Computed values

Formula & System & Functional & Remark & Result \\
\hline
α-quartz SiO2(0001) with 9.7 geminal silanols per nm² & etch step (*O)2Si(OH)2 + HF(g) → (*O)2SiF(OH) + H2O(g) (HF replacing OH, with a neighbouring group of the surface as the proton's relay), 1.44 nm² cell & RPBE//r²SCAN+rVV10 & r2SCAN+rVV10 missed its lab check on barriers; a lower path may exist & activation barrier (from the adsorbed state) 1.45 eV; transition-state energy (relative to the separated reactants) 1.16 eV; reverse barrier (from the adsorbed products) 1.31 eV \\
Mo(110) (clean surface) & reaction MoO2Cl2 → MoO2Cl* + Cl* at a full inhibitor layer of methanethiol (bound by MeSH → CH3S* + ½ H2; 7.8 per nm²), supercell area of 1.54 nm² & optB88-vdW//r²SCAN+rVV10 & not checked against measurements; an inhibitor lifts off the surface, over an unknown barrier; an unconfirmed saddle; includes a rearrangement of the surface; the adsorbed precursor is ionized, so this holds only at about one per cell; the inhibitors move aside, over an unknown barrier & activation barrier (from the adsorbed state) 0.80 eV \\